PBEsol+SOC predicts that rhombohedral MnNi$_2$Zn$_4$ (R-3m, no. 166) has a total magnetic moment per atom of 0.55 μB/atom.

PBEsol gives orthorhombic Ni$_6$TaSb (Cmmm, no. 65) a V/N of 12.1 Å³/atom.

HSE06 gives Ba2CrSbO6 (Fm-3m) (remark: doubtful) a hole effective mass (harmonic mean over directions) of 2.646 m_e.

r2SCAN predicts that tetragonal HfCuSi$_2$ (P4/nmm, no. 129) has a ΔE$_f$ of -0.47 eV/atom.

PBEsol gives hexagonal ordered KSe$_{0.5}$S$_{0.5}$ (P6$_3$mc, no. 186) ((0001) biaxial strain, ε = +3%) an E$_{strained}$ − E$_{unstrained}$ of 7.874 meV/atom and an average of the two in-plane principal stresses (tension taken as positive) of 1.295 GPa.

HSE06 predicts that trigonal HgSbAs (P3m1, no. 156) has a ΔE$_f$ of 0.05 eV/atom.

r2SCAN predicts that monoclinic RbTlS$_5$ (Cm, no. 8) has a softest optical mode frequency at q = 0 (negative if unstable) of 39.97 cm⁻¹, an average ε$_∞$ of 4.543 and an isotropically averaged refractive index n(λ → ∞) of 2.131.

HSE06 predicts that Ca3Hf3Sb2P4 (P-1) has a V/N of 23.2 Å³/atom.